Computed values

| crystal | symmetry | system | measured | functional | remark | result |
|---|---|---|---|---|---|---|
| Ta5VIrSb | Pmm2 | - | - | DFT-r2SCAN | - | theoretical Eg 0.00 eV |
| monoclinic Nb3TeSe5 | Cm | - | - | HSE06+D3(BJ) | - | theoretical Eg 0.00 eV |
| hexagonal GeAt2 | P6_3mc | - | - | GAM | - | mh* (harmonic average over directions) 1.157 m₀ |
| monoclinic FeRuSr2O6 | C2/m | +0.5% uniaxial strain along [100] | - | BEEF-vdW | - | density of states N(E) averaged over approximately EF ± 0.2 eV 0.533 states/eV per atom; near-EF spin polarization 56.80 % |
| Ni8CuAu3 | P-6m2 | - | - | DFT-PBEsol | - | net magnetic moment μ 0.27 μB/atom |
| Re3Ge | Pm-3n | - | - | PBEsol+SOC | - | density of states N(E) averaged over approximately EF ± 0.2 eV 0.934 states/eV per atom |
| monoclinic Ga4Pt2Mg3 | C2/m | - | - | OFR2 | - | density of states N(E) averaged over approximately EF ± 0.2 eV 0.268 states/eV per atom |
| orthorhombic CdMn3O4 | Pmmm | - | - | DFT-r2SCAN | not the ground state | volume 11.6 Å³/atom |
| orthorhombic NbW | Cmme | - | - | LDA+SOC | - | density of states N(E) averaged over approximately EF ± 0.2 eV 0.651 states/eV per atom; avg. Fermi velocity vF 5.924 10⁵ m/s |
| monoclinic AlZnCu4 | C2/m | - | - | DFT-r2SCAN | doubtful: it relaxed to a cell whose proportions differ from the given one's by over 8% | formation energy per atom -0.15 eV per atom |
| hexagonal Ti2Sb | P6_3/mmc | - | - | MACE-MPA-0 (machine-learned potential) | - | volume 18.0 Å³/atom |
| B2 RuV | Pm-3m | +2.4% uniaxial strain along [111] | unstrained RuV (CsCl type, Pm-3m): band gap = 0 eV (a metal, no gap) | SCAN | - | theoretical Eg 0.00 eV |
| TiCu2Pt | P4/mmm | on the lattice of TiRu2Pt | - | DFT-r2SCAN | - | density of states N(E) averaged over approximately EF ± 0.2 eV 0.844 states/eV per atom; avg. Fermi velocity vF 3.345 10⁵ m/s; near-EF spin polarization 26.48 %; largest atomic spin magnetic moment 0.676 Bohr magnetons |
| orthorhombic HgZn2Co3Zr3 | Ama2 | Pm order with 67% unlike pairs | - | DFT-PBEsol | - | volume 15.6 Å³/atom |
| orthorhombic CoCr5 | Cmmm | - | - | MEAM (force field) | - | shear modulus (VRH average) 78.18 GPa; isotropic Young's modulus in the Voigt–Reuss–Hill (VRH) scheme 206.0 GPa; νH 0.318; speed of sound (longitudinal, polycrystalline) 6.211 km s⁻¹; transverse elastic wave velocity in the polycrystal 3.210 km s⁻¹; θD^el 472.2 K |
| orthorhombic Sn7Ni2La3 | Cmmm | -1.6% uniaxial strain along [010] | - | DFT-r2SCAN | - | lattice constant a 4.639 Å; b 27.33 Å; c-axis length 4.654 Å; theoretical density 7.681 g/cc; average distance from each atom to its closest neighbor 2.791 Å; shortest bond length from La to its first coordination sphere 3.286 Å |
| tetragonal ZnFe2Si | P4/mmm | - | - | TM | - | volume 11.0 Å³/atom |
| FeAgCu2 | I-4m2 | - | - | DFT-PBEsol | without LO-TO splitting | highest Γ-point phonon frequency 250 cm⁻¹ |
| hexagonal Sc2Te | P6_3mc | - | - | SevenNet-l3i5 (machine-learned potential) | - | elastic stiffness constant C44 31.91 GPa; νH 0.286; speed of sound (longitudinal, polycrystalline) 4.069 km s⁻¹; transverse elastic wave velocity in the polycrystal 2.227 km s⁻¹; θD^el 249.2 K |
| Ga3PAsSb | P3m1 | +1% uniaxial strain along [0001] | - | DFT-PBEsol | - | strain energy Es 0.823 meV/atom; σ_uniaxial (tensile > 0) 1.219 GPa |
| rhombohedral PbAl2MnO6 | R3 | - | - | HISS | not the ground state | largest atomic spin magnetic moment 2.822 Bohr magnetons |
| rhombohedral In4CdSb4Se | R3m | - | - | PET-MAD-S 1.6 (machine-learned potential) | - | bulk modulus 43 GPa |
| CdScPdNi | F-43m | - | - | DFT-PBEsol | - | density of states N(E) averaged over approximately EF ± 0.2 eV 0.650 states/eV per atom; avg. Fermi velocity vF 5.306 10⁵ m/s; shear modulus (VRH average) 25.17 GPa; isotropic Young's modulus in the Voigt–Reuss–Hill (VRH) scheme 70.94 GPa; elastic stiffness constant C11 136.8 GPa; elastic stiffness constant C12 126.9 GPa |
| trigonal Zn5PbTe6 | P3m1 | - | - | GLLB-SC | - | electron band mass 0.65 m₀ |